First-principles data

| Compound | Symmetry | Method | Formation energy [eV per atom] |
|---|---|---|---|
| AlB3P4 | Pmm2 | rev-vdW-DF2 | 0.1 |